Simulation summary

Crystal	Symmetry	System	Functional	Surface formation energy [J/m^2]
Fe<sub>2</sub>PtPd	#47	(110)-oriented surface, 6.6 Å film	PET-OMat-S (machine-learned potential)	1.69